DFT results

| Formula | Symmetry | Case | Functional | Remark | Result |
|---|---|---|---|---|---|
| Ru | #225 | Al substituting for Ru at an intrinsic stacking fault (ISF) on (111), ΔE = E(site) − E(bulk site) | RPBE on rescaled r²SCAN geometries (VASP) | not checked against measurements; the reference site may not be converged | segregation energy in a hexagonally stacked layer 1.1 Å from the fault centre 0.294 eV; E_site at d = 3.2 Å from the fault center (cubic layer) 0.075 eV; E_site at d = 5.4 Å from the fault center (cubic layer) -0.076 eV |
| m-HfO2(001), clean surface | - | etch step CHF3(g) → CHF2 (on 1 Hf and 1 O) + F (on 2 Hf) (CHF3 breaking its C-F bond), 1.06 nm^2 surface supercell | r²SCAN+rVV10 | not checked against measurements; the surface is metastable, as it has a lower form | adsorption energy of the unreacted molecule (negative = exothermic) -0.69 eV; energy of reaction, separated reactants to product -3.31 eV |